| crystal | symmetry | system | theory | remark | result |
|---|---|---|---|---|---|
| Li3Sb2(PO4)3 | P21/c | - | DFT (r2SCAN) | - | theoretical band gap E_g 4.30 eV |
| AlInMgTe4 | I-4 | dysprosium dopant on an indium site, in the growth limit that most favours this defect | r²SCAN+rVV10 with HSE06 band edges | - | defect formation energy with E_F halfway between the VBM and CBM 1.28 eV |
| AgCu₂PS₄ | Pmn2₁ | neutral Vac_Cu, Cu-rich chemical potentials | DFT (r2SCAN) | - | formation energy E_f 0.42 eV |
| CdZnTe₂ | P4̄m2 | Vac_Cd | r²SCAN+rVV10 with HSE06 band edges | - | number of singly occupied orbitals in the 0 charge state 0.00; number of singly occupied orbitals in the -1 charge state 1; number of singly occupied orbitals in the -2 charge state 0.00 |
| Mg(NH3)2Cl2 | C2/m | O on Cl's site, in equilibrium with the phases into which the crystal would decompose | r²SCAN+rVV10 with HSE06 band edges | The perfect crystal gains by a distortion that a defect or a carrier set off in another calculation, so it is probably unstable at 0 K, and these numbers are for the undistorted form | defect formation energy with E_F halfway between the VBM and CBM 2.82 eV |
| LaBiCu₂O₂Se₂ | P4mm | Sn_Bi | r²SCAN with HSE06 band edges | - | acceptor level (0/-1) above E_v 0.01 eV; acceptor level (0/-1) below E_c 1.00 eV |
| SrV13O18 | P1 | - | r²SCAN+U | - | average volume per atom 10.6 Å³ per atom |
| 3C-SiC | - | Er on C's site, in the growth that favours it most | r²SCAN with HSE06 band edges | further charges may be stable | defect formation energy with E_F halfway between the VBM and CBM 9.92 eV |
| Mg₂Rh₃Te | P3̄m1 | (101̄0) slab, top layer half a layer of RhTe, then MgRh | DFT (r2SCAN) | - | directionally averaged tensile surface stress 2.4 N/m |
| Cu₂GaAlSe₄ | I4̄2m | N_Se | r²SCAN with HSE06 band edges | further charges may be stable | number of singly occupied orbitals in the 0 charge state 1; number of singly occupied orbitals in the -1 charge state 0.00 |
| Hf₅S₈ | C2/m | (201̄) slab, top layer Hf, then 4 S | DFT (r2SCAN) | - | electron work function 2.78 eV |
| PtCuSn₂ | P3̄m1 | (101̄0) slab, top layer Sn, then PtCu | DFT (r2SCAN) | - | directionally averaged tensile surface stress -0.1 N/m |
| double perovskite Sr₂MgMoO₆ | I4/m | Mg_Sr | DD-RSH-CAM | - | transition level (+2/0) above E_v 1.75 eV; transition level (+2/0) below E_c 2.89 eV |
| Ga₄AlSb₅ | R3m | Sb_Al, Δμ at the growth limit of lowest defect ΔH_f | r²SCAN+rVV10 with HSE06 band edges | further charges may be stable | defect formation energy at the valence band maximum (q = +2) 0.76 eV; defect formation energy at the valence band maximum (q = +1) 0.96 eV; defect formation energy at the valence band maximum (q = 0) 1.76 eV |
| PrPtAl | Pnma | (101) surface, ending in Pr over Pt | DFT (r2SCAN) | - | directionally averaged tensile surface stress 2.0 N/m |
| InAl4Sb5 | Imm2 | neutral In vacancy, In-rich | r²SCAN+rVV10 | - | unrelaxed formation energy E_f 3.30 eV; change in total magnetic moment 1 Bohr magnetons |